Calculated properties

[SevenNet-l3i5 (machine-learned potential)] GaAu4Hf in Cmmm, #65: mean atomic volume = 18.3 Å3/atom
[EV93] MoW2Nb2Ta, (100) surface slab, approximately 10 Å thick, indexed in the unit cell of the ordered structure: workfunction = 3.36 eV